First-principles data

Formula	Method	Remark	Γ_hop per path in the second easiest direction at 25 °C [s⁻¹]	Γ_hop per path in the second easiest direction at 100 °C [s⁻¹]	Γ_hop per path in the second easiest direction at 250 °C [s⁻¹]	Γ_hop per path in the second easiest direction at 400 °C [s⁻¹]
a single B adatom on bare NiSi(010), in the setting Pnma, whose b is the shortest axis	transition-state theory on RPBE with r2SCAN+rVV10's prefactor	the same calculation in r2SCAN+rVV10 missed its lab check on barriers; it lies within the top layers, so is no ordinary adatom; probably depends on the cell's size; the thin slab distorts; the surface is metastable, as it has a lower form; the prefactor is assumed, and may be tenfold off	8.8e-08	0.00097	39	14000
single Ag adatom on hydroxylated α-Al2O3(0001), with 15.3 bridging OH per nm²	transition-state theory on r2SCAN+rVV10	this method missed its lab check on barriers	680000	1.3e+07	3.7e+08	2.4e+09
a single Cr adatom on Cu(110)	transition-state theory on PBEsol with r2SCAN+rVV10's prefactor	the same calculation in r2SCAN+rVV10 missed its lab check on barriers	3.6e-09	6.2e-05	4.1	2000
Cr/Rh(110) (single adatom)	transition-state theory on RPBE with PBEsol's prefactor	the same calculation in r2SCAN+rVV10 missed its lab check on barriers	3.1e-06	0.011	130	23000
a single F adatom on bare RuAl(110)	transition-state theory on rev-vdW-DF2	the same calculation in r2SCAN+rVV10 missed its lab check on barriers	13	2300	850000	2.2e+07
Sn/W(211) (single adatom)	transition-state theory on RPBE with PBEsol's prefactor	the same calculation in r2SCAN+rVV10 missed its lab check on barriers	2.1e-10	5.7e-06	0.66	430
single bismuth adatom on a bare GaN(10-10) surface	transition-state theory on HSE06//r2SCAN+rVV10 with r2SCAN+rVV10's prefactor	the same calculation in r2SCAN+rVV10 missed its lab check on barriers; assumes that the spin changes freely along the path	1.4e-12	1.4e-07	0.071	100
single palladium adatom on a bare GaAs(110) surface	transition-state theory on HSE06//r2SCAN+rVV10 with r2SCAN+rVV10's prefactor	the same calculation in r2SCAN+rVV10 missed its lab check on barriers; it lies within the top layers, so is no ordinary adatom; the saddle lies beneath the surface	2.5e-08	0.00023	7.5	2400
single Ag adatom on the Ag(110) surface	transition-state theory on RPBE with r2SCAN+rVV10's prefactor	the same calculation in r2SCAN+rVV10 missed its lab check on barriers	1.1	330	230000	8.4e+06
Mg/H/Ge(100)-(2×1) (single Mg adatom, one H per dimer atom)	transition-state theory on PBEsol with r2SCAN+rVV10's prefactor	the same calculation in r2SCAN+rVV10 missed its lab check on barriers; the prefactor is assumed, and may be tenfold off	1.5e+06	2.9e+07	8.5e+08	5.6e+09
Al/Ir(110) (single adatom)	transition-state theory on r2SCAN+rVV10 with PBEsol's prefactor	this method missed its lab check on barriers; the program warned about an electronic state; the slab's magnetism may be an artefact	1.1e-10	3.7e-06	0.55	410
isolated H atom adsorbed on the bare (101) facet of anatase TiO2	transition-state theory on HSE06//r2SCAN+rVV10 with r2SCAN+rVV10's prefactor	the same calculation in r2SCAN+rVV10 missed its lab check on barriers; the program warned about an electronic state	4.4e-10	1.4e-05	1.9	1300